DFT results

## InGaZnO4 quenched into the amorphous state at 3 K ps⁻¹, In atom (neighbours O at 2.10, 2.15, 2.15, 2.15, 2.21 and 2.52 Å; nearest metal Zn at 2.92 Å; 3.08 Å from the defect) at interstitial H (charge 0; as H on metal; nearest metals Zn at 1.8 Å, Zn at 2.1 Å, In at 2.6 Å, Zn at 2.8 Å and In at 3.1 Å)
LAK on r²SCAN geometries results
remark: a learned potential made the glass; the structure isn't a minimum in HSE06; the isotropic part lacks core polarization; this form is never the stable one in HSE06
Fermi contact term for ¹¹⁵In: -22.8 MHz
principal hyperfine parameter Aii of ¹¹⁵In (smallest in magnitude): -22.1 MHz
principal ¹¹⁵In hyperfine coupling constant of intermediate magnitude: -22.5 MHz
principal ¹¹⁵In hyperfine coupling constant of greatest magnitude: -23.7 MHz

## gas-phase dissociative ionization e⁻ + Si(nPr)(OMe)3 → Si(OMe)3⁺ + nPr + 2 e⁻
B2GP-PLYP-D3(BJ)//ωB97X-D3(BJ) results
remark: not checked against measurements
0 K thermochemical threshold energy: 9.90 eV

## intermediate in the aqueous cleavage of the Nb-N bond of NbO(OH)2-NHNbO(OH)2 (a cluster model of the oxidised surface of a nitride of Nb) by F⁻, 3 further explicit waters, etchant at 1 mol/L, a path on which the metal first binds the new group; at this point: with the bond whole and a new group other than water on the metal
B3LYP-D4/C-PCM results
Nb-N bond distance (bond to the leaving group): 2.283 Å
internuclear separation R(Nb–F) of the new bond: 2.000 Å
∠(new ligand–central atom–leaving group): 79 deg

## pair of neutral C and Sn atoms in vacuum, lowest electronic state obtained, classical binary collision, repulsive part of the potential only, energy in the centre-of-mass frame
scalar-relativistic CCSD(T) results
remark: not checked against measurements
transport cross-section σtr at E = 100 eV: 2.72 Å²
transport cross-section σtr at E = 300 eV: 1.56 Å²
transport cross-section σtr at E = 1000 eV: 0.759 Å²
transport cross-section σtr at E = 3000 eV: 0.330 Å²

## CH2 adsorbed on Al-terminated γ-TiAl(110)
r²SCAN+rVV10//rev-vdW-DF2 results
remark: the same calculation in rev-vdW-DF2 missed its lab check; the slab's lower magnetic state isn't used
energy of formation from CH4(g) and H2(g): 0.53 eV

## OH-terminated amorphous HfO2 (6.7 OH nm⁻²), reaction O-H* + HfCl4 → O-HfCl3* + HCl at a full inhibitor layer of butanethiol (bound by BuSH + OH* → C4H9S* + H2O; 3.3 per nm²), less one molecule per cell,, supercell area of 1.19 nm²
optB88-vdW//r²SCAN+rVV10 results
remark: not checked against measurements; one patch of a glass that a learned potential made
adsorbed-product state energy with respect to the isolated reactants: -1.20 eV

## Co on Al sites at the (211) twin boundary in θ-CuAl2, 1 solute atom per 0.74 nm²
RPBE results
remark: not checked against measurements
Rice-Wang change in work of separation per solute atom, solute at its most stable site on either fracture surface (negative if embrittling): 0.01 eV

## amorphous mixed oxide of indium, gallium and zinc in the atomic proportions 2:1:2, O atom (bonded to 1 Ga and 2 Zn; 3.26 Å from the defect) at an O vacancy (charge +2; the missing O was bonded to 1 In, 1 Ga and 1 Zn; nearest metals Zn at 2.3 Å, Ga at 2.7 Å, In at 3.0 Å, In at 3.1 Å and Ga at 3.4 Å)
r2SCAN results
remark: not checked against measurements; a learned potential made the glass; without the cell's charged background, about 0.2 eV higher per unit of positive charge; with the core hole its sign may differ
O 1s binding energy shift without final-state effects, relative to the O average in the defect-free film: 0.53 eV
O 1s BE shift (initial state only, same atom, defective minus pristine): 0.17 eV

## e + TaCl4(NC4H8) → NC4H8 + TaCl4+ + 2e (dissociative ionization, gas phase), ligand: pyrrolidino
PBE0-D3(BJ)//ωB97X-D3(BJ) results
remark: not checked against measurements
0 K thermochemical threshold energy: 10.38 eV

## dissociation of TaH2Cl3 into TaH2Cl2 and Cl in the gas phase
PBE0-D3(BJ)//ωB97X-D3(BJ) results
remark: not checked against measurements
dissociation energy at 0 K: 4.20 eV

## neutral complex [Pd(OH)4(H2O)2] in water, octahedrally coordinated, singlet spin state
ωB97M-V/SMD//B3LYP-D4 with no outer waters results
lowest Pd–OH WBI: 0.45
largest Wiberg index between palladium and any coordinated OH⁻: 0.61
smallest Wiberg bond order among the Pd–OH2 bonds: 0.21
Pd–H₂O Wiberg bond order (highest value): 0.22

## ScAl3 [Pm-3m], Ag_Sc defect
r2SCAN results
remark: not checked against measurements
formation energy above that of the most favorable Ag site, at the Al-rich extreme where the formation energy of a native defect falls to zero: 0.25 eV
formation energy above that of the most favorable Ag site, at the Sc-rich extreme where the formation energy of a native defect falls to zero: 3.71 eV
relative formation energy of Ag (most stable site = 0) at chemical potentials midway between the two limits: 1.98 eV

## surface V_Ru on RuSi(211) (CsCl prototype, Ru/Si termination), bulk-truncated surface
r2SCAN results
remark: not checked against measurements; may include the magnetism of the slab's underside; uses lower magnetic states in which it wasn't relaxed; this ideal face wouldn't be stable in equilibrium
ΔEf^eff vs. stoichiometric bulk at 300 °C: -0.60 eV

## gaseous InHI, name: hydridoiodoindium
binary-encounter-Bethe (BEB) theory on Hartree-Fock orbitals with an ωB97M-V threshold results
remark: not checked against measurements
σ_ion (total, electron impact, 50 eV): 10.1 Å²
σ_ion (total, electron impact, 70 eV): 9.99 Å²
σ_ion (total, electron impact, 100 eV): 9.25 Å²
σ_ion (total, electron impact, 200 eV): 7.00 Å²
σ_ion (total, electron impact, 500 eV): 4.06 Å²
σ_ion (total, electron impact, 1000 eV): 2.47 Å²

## Hf(OEt)4 adsorbed on Ru(0001), with a full layer of H in fcc hollows, molecular adsorption, coverage 0.63 nm⁻²
r²SCAN+rVV10 results
remark: at best metastable, as a reacted form is lower in r2SCAN+rVV10
surface distortion energy: 0.01 eV
ΔE_def of the adsorbate: 0.10 eV
interaction energy (E_int) of the distorted fragments, adsorbate and surface: -1.17 eV
dispersion component of the adsorption energy from the nonlocal correlation functional: -0.88 eV

## SiOCH model surface of methylated a-SiO2 (2.8 Si-CH3/nm², 1.4 OH/nm²), reaction O-H* + Ru(dmpd)2 → O-Ru(dmpd)* + Hdmpd (Ru(dmpd)2 = bis(2,4-dimethylpentadienyl)ruthenium) at a full inhibitor layer of bis(dimethylamino)dimethylsilane (bound by SiMe2(NMe2)2 + H* → SiC4H12N* + C2H7N; 0.7 per nm²), supercell area of 1.45 nm²
r²SCAN+rVV10 results
remark: not checked against measurements; a higher saddle may lie on the way; from a constrained structure, not a true saddle; one patch of a glass that a learned potential made; the slab may have a lower form; the true top may be higher
ETS relative to the separated reactants: 2.14 eV
ΔE‡ (from the adsorbed state): 2.87 eV
ΔETS, inhibited minus uninhibited surface, each at its best site: 1.71 eV

## 4H-SiC(0001), with one OH on each top Si atom, reaction O-H* + MoOCl4 → O-MoCl4(OH)*, 0.98 nm² cell, gas at 10 Pa
transition-state theory on rev-vdW-DF2//r²SCAN+rVV10 results
remark: this method missed its lab check on sticking probabilities; a lower path may exist; an electron probably moves on adsorption; on the hexagonally stacked one of this polytype's two terraces; with estimated vibrations
log10(k/s⁻¹) from the adsorbed state at 250 °C: -0.2

## gaseous BeI, name: beryllium monoiodide
PBE0-D3(BJ)//ωB97X-D3(BJ) results
remark: not checked against measurements
vertical ionization potential: 8.43 eV
adiabatic IE: 8.35 eV
vertical electron affinity (VEA): 1.05 eV
adiabatic electron affinity EA_ad: 1.28 eV
negative-ion vertical detachment energy: 1.56 eV

## the gas-phase reaction Ag(NMe2) → AgH + MeN=CH2
transition-state theory on CCSD(T)//PBE0-D3(BJ) results
remark: not checked against measurements
log10 of the HPL rate constant k∞ in s⁻¹ at 200 °C: -3.5
log10 of the HPL rate constant k∞ in s⁻¹ at 300 °C: -0.5
log10 of the HPL rate constant k∞ in s⁻¹ at 400 °C: 1.6

## otherwise hydrogen-saturated 2×1 silicon (001) surface, band of the symmetric Si-H stretch of SiH2 bonded to two Si (one mode per cell) at the reacting site after the step Si2H6(g) → Si2H5* + H* (at the two atoms of one dimer (bare Si and bare Si)), simulation cell of 2.4 nm²
PBEsol results
remark: the product may have lower forms
⟨d⟩ of the stretching bonds: 1.504 Å

## aqueous oxidation of the Si-Si bond of SiH2(OH)-SiH2CH3 (a cluster model of carbon-doped silicon) by H2O2, explicit solvation by 3 extra waters, 1 molar etchant, oxidation in more than one elementary step
ωB97M-V/SMD//B3LYP-D4 results
remark: this method missed its lab check
Gibbs free energy barrier at 25 °C (largest rise from the reactants or any preceding minimum): 114.0 kJ/mol
per-bond log10 TST rate (rate in s⁻¹) for 1 M etchant at T = 25 °C: -7.2
common logarithm of the per-bond second-order rate constant k2 in L mol⁻¹ s⁻¹ (Eyring theory, 25 °C, infinite dilution): -7.2

## SiH3CH3* → SiH2CH3* + H* on F-precovered, Si-terminated tetragonal MoSi2(112) (14.5 F/nm²), A = 1.24 nm²
RPBE//rev-vdW-DF2 results
remark: the layer has a lower arrangement that the search missed; the surface itself rearranges; the layer rearranges into a higher form than its reference, and a lower one may exist; may include a further rebuilding of the surface
transition-state energy relative to the gas-phase reactant: 1.62 eV

## clean Si(001)-2×1 at an in-plane strain of −1.5%, reaction Bi (second layer) + Si (top layer) → Bi (top layer) + Si (second layer) (direct exchange between the top two layers; the two bonded atoms swap places directly, with no adatom or vacancy to help), surface supercell of 2.29 nm²
rev-vdW-DF2//r²SCAN+rVV10 results
remark: not checked against measurements
reaction energy ΔE: -1.56 eV

## Σ67 (337)[1-10] symmetric tilt grain boundary in fluorite CoSi2
r2SCAN results
remark: not checked against measurements; a lower structure may exist; may depend on the cell's size
grain-boundary energy γGB: 1.049 J/m²
ΔV/A: 0.12 Å

## SiCl(CH3)3(a) → Si(CH3)3(a) + Cl(a) on the Ir(111) facet
RPBE//rev-vdW-DF2 results
remark: not checked against measurements
ΔE_rxn (species adsorbed separately): -0.22 eV

## C2H6* → C2H5* + H* on Hf/N-terminated HfN(100)
rev-vdW-DF2 results
remark: the program warned about an electronic state
breaking C-H bond distance at the TS: 1.60 Å
TS imaginary mode frequency with a frozen slab (absolute value): 1106 cm-1
net Bader charge of the adsorbate at the transition state: -0.60 e
zero-point energy correction to the forward activation energy: -0.19 eV

## an isolated pair of neutral Al and Sb atoms, lowest electronic state found, head-on collision, by centre-of-mass energy
scalar-relativistic CCSD(T) results
remark: not checked against measurements
distance of closest approach at 1 eV: 1.931 Å
distance of closest approach at 3 eV: 1.809 Å
distance of closest approach at 10 eV: 1.587 Å
distance of closest approach at 30 eV: 1.318 Å
distance of closest approach at 100 eV: 1.020 Å
distance of closest approach at 300 eV: 0.786 Å

## TiO2 in the rutile structure, (100) film strained 50% of the way to the lattice of SnO2, space group Pnn2, the ideal rutile cell's axes
PBEsol results
remark: not checked against measurements
cell parameter a: 4.459 Å
b: 4.681 Å
c-axis lattice constant: 3.075 Å
cell volume divided by the number of formula units: 32.09 Å³

## non-crystalline In-Ga oxide of metal composition In:Ga = 1:5, O atom (bonded to 3 Ga; 2.96 Å from the defect) at interstitial H (charge -1; as a hydroxyl; nearest metals Ga at 2.5 Å, Ga at 2.5 Å, Ga at 2.7 Å, Ga at 3.0 Å and Ga at 3.1 Å)
r2SCAN results
remark: not checked against measurements; a learned potential made the glass; metals trap two of the electrons, and in HSE06 such forms are almost never as stable as charge +1; includes a lasting rearrangement of the glass; without the cell's charged background, about 0.2 eV higher per unit of positive charge; with the core hole its sign may differ
O 1s binding energy shift without final-state effects, relative to the O average in the defect-free film: -0.74 eV
O 1s BE shift (initial state only, same atom, defective minus pristine): -0.04 eV

## gaseous In(thd), thd: 2,2,6,6-tetramethyl-3,5-heptanedionato
PBE0-D3(BJ) results
r(In-O) between the central atom and the ligand: 2.225 Å
IAO partial charge of the central In atom: 0.51 e
QTAIM atomic charge q(In) at the central atom: 0.76 e

## interstitial H2 in amorphous Ga-Zn-O (Ga:Zn = 2:1), averaged over void-adjacent sites
DD-PBE0 results
remark: a learned potential made the glass; not checked against measurements
lowest single-hop diffusion barrier for H2 (q = 0): 0.78 eV
lowest elementary-step barrier from H2 to a metal-bound hydrogen atom and a hydroxyl group in the 0 charge state: 0.84 eV

## otherwise clean GaAs(111)A-2×2, reaction CH3* + H* → CH4(g) (recombinative desorption) at two bonded surface atoms (Ga-CH3 and As-H), 1.66 nm² cell
RPBE//r²SCAN+rVV10 results
remark: not checked against measurements
overall reaction energy, products separated: -0.92 eV
ΔE(ads. products), pre-desorption reaction energy: -0.84 eV
energy of desorption of the gaseous product: -0.07 eV